crystal & symmetry & case & method & remark & result \\
\hline
o-hafnium oxide & Pca21 & Ta(Hf)–H(i) pair & hybrid DFT (HSE06) & some electrons of Ta_Hf–H_i(-6) may be the host's own; Ta_Hf–H_i(-6) may not be converged & total magnetization for charge state q = -6 0 Bohr magnetons \\
alpha-alumina & R-3c & C(Al)–Zn(Al) pair & hybrid DFT (HSE06) & - & total magnetization for charge state q = +2 2 Bohr magnetons; total magnetization for charge state q = +1 1 Bohr magnetons; total magnetization for charge state q = 0 0 Bohr magnetons; total magnetization for charge state q = -1 1 Bohr magnetons; total magnetization for charge state q = -2 0 Bohr magnetons \\
baddeleyite (zirconia) & - & Ge(Zr)–V(Zr) pair & hybrid DFT (HSE06) & Ge_Zr–v_Zr(-6) may not be converged & total magnetization for charge state q = -6 0 Bohr magnetons \\
A-type lanthanum oxide & - & Sr(La) & hybrid DFT (HSE06) & the host may rearrange around Sr_La(+1) & total magnetization for charge state q = +1 2 Bohr magnetons \\
HZO (HfZrO4) & Pc & Sc(Hf)–Sc(Hf) pair, an ordered alloy & hybrid DFT (HSE06) & - & total magnetization for charge state q = 0 0 Bohr magnetons; total magnetization for charge state q = -2 0 Bohr magnetons \\